Calculated properties

[r2SCAN] Pd2FeSe2 in Ibam: mean atomic volume = 16.7 A^3/atom
[r2SCAN] Sc2Sr3P4 in C2/c: ρ_calc = 3.17 g/cm³, E_coh per atom = 4.41 eV per atom